DFT results

β-Si3N4(0001) with 6.0 NH2 and 6.0 NH per nm², after adding 5.3 HCl per nm², one impact of a neutral 25 eV Ar atom, incident along the normal, aimed at a point 0.1 Å from the highest Si atom, on a line that passes 1.22 Å from H 4.1 Å above the top and 0.33 Å from H 3.1 Å above the top, slab at 0 K, depths below the host's highest atom, negative above it by r2SCAN molecular dynamics (remark: the total energy wasn't well conserved; one trajectory, not a mean) => ΔPE at 35.6 fs 3.29 eV, ΔPE at 45.7 fs 5.28 eV, ΔPE at 82.1 fs 9.87 eV, ΔPE at 158.3 fs 13.27 eV, ΔPE at 228.5 fs 9.77 eV, ΔPE at 271.9 fs 9.71 eV
initially clean Ru(0001) surface with O at a coverage of 7.9 × 10¹⁴ cm⁻², recoil ejection of Ru from the surface, kick along the outward normal to Ru, 9 Ru-Ru and 2 Ru-O bonds to the surface, 1.16 Å below the highest atom, 0.76 nm² cell at 0 K, one trajectory at 11.2 eV recoil by r2SCAN molecular dynamics => ΔPE at 13.16 fs 1.82 eV, ΔPE at 24.64 fs 2.81 eV, ΔPE at 39.64 fs 4.64 eV, ΔPE at 53.09 fs 5.21 eV, ΔPE at 70.82 fs 5.72 eV, ΔPE at 91.82 fs 7.70 eV
hydroxylated monoclinic HfO2(001), with 7.6 bridging OH per nm², then modified (added HF: 0.9 per nm²), recoil ejection of HfF from the surface, T = 0 K, supercell area 1.06 nm², one trajectory following a 18.02 eV outward normal recoil of the whole HfF species, with its Hf atom 1.90 Å deeper than the topmost atom and 6 Hf–O bonds to the surface by r2SCAN molecular dynamics (remark: may be off, as the trajectory didn't conserve energy well) => ΔPE at 13.3 fs 1.45 eV, ΔPE at 25.3 fs 2.82 eV, ΔPE at 40.3 fs 4.42 eV, ΔPE at 55.3 fs 6.15 eV, ΔPE at 73.3 fs 7.87 eV, ΔPE at 93.53 fs 8.82 eV
Cl/Si(100) at a coverage of 8.5 nm⁻² (substrate initially bare with p(2×2) buckled dimers), recoil ejection of Cl from the surface, 4.509 eV Cl recoil perpendicular to and away from the surface, outermost site, 1 Cl–Si surface bond, cell area 1.18 nm², 0 K, one run by r2SCAN molecular dynamics (remark: may be off, as the trajectory didn't conserve energy well) => ΔPE at 306.46 fs 3.13 eV
reconstructed amorphous SiO2 with F, one impact of a neutral 50 eV Ar atom, incident at 30° from the normal, on a line that passes 1.22 Å from F at the top and 0.88 Å from O 3.1 Å below the top, slab at 0 K, depths below the host's highest atom, negative above it by r2SCAN molecular dynamics (remark: one trajectory, not a mean; a learned potential made the glass) => ΔPE at 0.8 fs -0.01 eV, ΔPE at 5 fs 0.11 eV, ΔPE at 9.2 fs 1.18 eV, ΔPE at 13.5 fs 5.68 eV, ΔPE at 18.2 fs 8.26 eV, ΔPE at 23 fs 5.58 eV
bare W(110) surface, one impact of a neutral 25 eV Ne atom, impact along the surface normal, target point offset 0.1 Å from the highest W, initial lateral distances 0.10 Å to top W and 1.48 Å to subsurface W (2.1 Å deep), substrate temperature 0 K, depths referenced to the highest host atom, positive inward by r2SCAN molecular dynamics (remark: one trajectory, not a mean) => ΔPE at 27.3 fs 0.95 eV, ΔPE at 32.4 fs 1.09 eV, ΔPE at 37.4 fs 1.96 eV, ΔPE at 81.2 fs 4.34 eV, ΔPE at 123.2 fs 5.10 eV
bare bixbyite In2O3(111), recoil ejection of In from the surface, 25° off-normal (outward) kick at a random open azimuth to the In with 5 In-O bonds to the surface, height 0.87 Å below the highest atom, 17.47 eV, one trajectory, 1.78 nm² cell, 0 K by r2SCAN molecular dynamics => ΔPE at 11.42 fs 1.45 eV, ΔPE at 22.16 fs 3.28 eV, ΔPE at 33.76 fs 4.79 eV, ΔPE at 46.1 fs 5.76 eV, ΔPE at 59.28 fs 7.47 eV, ΔPE at 73.63 fs 8.71 eV
Cl/Ge(100) at a coverage of 1.6 nm⁻² (substrate initially bare with p(2×2) buckled dimers), recoil ejection of Cl from the surface, 4.011 eV Cl recoil perpendicular to and away from the surface, outermost site, 1 Cl–Ge surface bond, cell area 1.28 nm², 0 K, one run by r2SCAN molecular dynamics => ΔPE at 13.16 fs 0.93 eV, ΔPE at 24.93 fs 1.77 eV, ΔPE at 42.28 fs 2.53 eV, ΔPE at 64.3 fs 3.01 eV, ΔPE at 90.46 fs 3.23 eV
initially bare TiN(100), after adding 8.4 Cl per nm², one impact of a neutral 25 eV Ar atom, normal incidence, impact parameters 1.36 Å to Cl (2.2 Å above the surface) and 1.01 Å to N (0.3 Å below), slab at 0 K, depth measured from the topmost host atom, positive inward by r2SCAN molecular dynamics (remark: one trajectory, not a mean) => ΔPE at 41 fs 4.99 eV, ΔPE at 50.6 fs 9.16 eV, ΔPE at 56.1 fs 12.79 eV, ΔPE at 67.5 fs 13.35 eV, ΔPE at 114.2 fs 12.96 eV, ΔPE at 153.5 fs 9.76 eV
α-Al2O3(0001) originally bare, then O → 2 F substitution at 5.1 per nm², recoil ejection of AlF from the surface, outward normal recoil of the entire AlF group, E = 7.644 eV (2 Al-O + 2 Al-F bonds to the substrate, Al depth 1.15 Å from the topmost atom), 1.37 nm² lateral cell, 0 K, 1 trajectory by r2SCAN molecular dynamics (remark: may be off, as the trajectory didn't conserve energy well) => ΔPE at 231.74 fs 6.16 eV
freestanding 1L h-BN, one impact of a neutral 25 eV Ne atom, θ = 0°, impact parameters 0.71 Å to the topmost B and 0.73 Å to the topmost N, T = 0 K, depth z positive into the slab from the highest host atom, z < 0 above it by r2SCAN molecular dynamics (remark: one trajectory, not a mean) => ΔPE at 0.8 fs 0.00 eV, ΔPE at 5 fs 0.30 eV, ΔPE at 9.3 fs 2.98 eV, ΔPE at 14.7 fs 12.73 eV, ΔPE at 35.5 fs 14.29 eV, ΔPE at 52.9 fs 13.32 eV
GaN (0001) bearing three Cl atoms for each four Ga atoms of the top layer, one impact of a neutral 25 eV Kr atom, normal incidence, impact parameters 1.42 Å to Cl (1.8 Å above the surface) and 0.16 Å to Ga (0.1 Å below), slab at 0 K, depth measured from the topmost host atom, positive inward by r2SCAN molecular dynamics (remark: one trajectory, not a mean) => ΔPE at 66.5 fs 9.80 eV, ΔPE at 145.1 fs 14.07 eV, ΔPE at 209.7 fs 11.14 eV, ΔPE at 285.5 fs 8.70 eV, ΔPE at 330.4 fs 8.92 eV, ΔPE at 372.5 fs 8.89 eV
initially clean Cu(110) surface with Cl at a coverage of 8.4 × 10¹⁴ cm⁻², recoil ejection of Cl from the surface, 3.584 eV Cl recoil perpendicular to and away from the surface, site 0.41 Å below the outermost atom, 3 Cl–Cu surface bonds, cell area 0.72 nm², 0 K, one run by r2SCAN molecular dynamics => ΔPE at 13.51 fs 0.56 eV, ΔPE at 25.26 fs 1.26 eV, ΔPE at 42.09 fs 1.98 eV, ΔPE at 63.18 fs 2.49 eV, ΔPE at 84.67 fs 2.80 eV
monolayer of MoS2, then modified (S replaced by 2 O: 11.5 per nm²), recoil ejection of MoO4 from the surface, kick along the outward normal to the group MoO4 as a whole with ligands that it shared with its neighbours, which has 2 Mo-O and 3 O-Mo bonds to the surface and whose Mo lies 1.85 Å below the highest atom, 1.40 nm² cell at 0 K, one trajectory after a recoil of 24.06 eV by r2SCAN molecular dynamics => ΔPE at 85.38 fs 9.77 eV, ΔPE at 101.88 fs 10.48 eV, ΔPE at 118.45 fs 11.54 eV, ΔPE at 141.22 fs 12.12 eV, ΔPE at 164.05 fs 12.53 eV, ΔPE at 173.51 fs 12.48 eV
initially bare Al(100), then modified (added Cl: 3.1 per nm²), recoil ejection of AlCl from the surface, kick along the outward normal to the group fragment of 1 Al and 1 Cl as a whole, which has 1 Al-Al and 2 Al-Cl bonds to the surface and whose Al lies 1.87 Å below the highest atom, 1.27 nm² cell at 0 K, one trajectory after a recoil of 5.009 eV by r2SCAN molecular dynamics => ΔPE at 14.4 fs 0.64 eV, ΔPE at 28.84 fs 1.61 eV, ΔPE at 48.31 fs 2.60 eV, ΔPE at 69.93 fs 3.15 eV, ΔPE at 108.89 fs 3.52 eV, ΔPE at 175.11 fs 3.88 eV
AlN(0001) with 3/4 ML OH and 1/4 ML H2O on the Al top layer, recoil ejection of Al(OH) from the surface, T = 0 K, supercell area 1.00 nm², one trajectory following a 12.62 eV outward normal recoil of the whole Al(OH) species, with its Al atom 2.28 Å deeper than the topmost atom and 3 Al–N bonds to the surface by r2SCAN molecular dynamics (remark: may be off, as the trajectory didn't conserve energy well) => ΔPE at 7.32 fs 1.53 eV, ΔPE at 15.16 fs 4.27 eV, ΔPE at 24.03 fs 7.04 eV, ΔPE at 37.53 fs 9.57 eV, ΔPE at 58.53 fs 10.35 eV, ΔPE at 87.03 fs 10.74 eV
initially clean Mo(100) surface with S at a coverage of 7.6 × 10¹⁴ cm⁻², recoil ejection of Mo from the surface, kick along the outward normal to Mo, 9 Mo-Mo and 4 Mo-S bonds to the surface, 1.25 Å below the highest atom, 0.79 nm² cell at 0 K, one trajectory at 8.432 eV recoil by r2SCAN molecular dynamics => ΔPE at 14.14 fs 0.99 eV, ΔPE at 26.44 fs 2.45 eV, ΔPE at 43.42 fs 3.25 eV, ΔPE at 62.4 fs 4.55 eV, ΔPE at 80.4 fs 5.44 eV, ΔPE at 105.36 fs 5.84 eV
GaAs(110) with OH on all top-layer Ga sites and H on all top-layer As sites, one per site, recoil ejection of AsH from the surface, T = 0 K, supercell area 1.35 nm², one trajectory following a 8.669 eV outward normal recoil of the whole AsH species, with its As atom 2.08 Å deeper than the topmost atom and 3 As–Ga bonds to the surface by r2SCAN molecular dynamics => ΔPE at 11.8 fs 0.77 eV, ΔPE at 23.8 fs 2.21 eV, ΔPE at 35.8 fs 3.50 eV, ΔPE at 51.66 fs 3.85 eV, ΔPE at 69.79 fs 4.98 eV, ΔPE at 93.94 fs 6.07 eV